Calculated properties

Formula  Symmetry  Method  Result
Hf$_{4}$NbCrN$_{6}$  Amm2  r²SCAN  bulk modulus 255 GPa
Mg$_{3}$TaS$_{4}$  Cmmm  MACE-MPA-0 (machine-learned potential)  shear modulus (Hill average) 41.37 GPa; Young's modulus (Hill average) 108.0 GPa; Poisson's ratio (Hill average) 0.305; longitudinal speed of sound in a polycrystal 5.658 km/s; transverse speed of sound in a polycrystal 2.995 km/s; elastic Debye temperature 386.1 K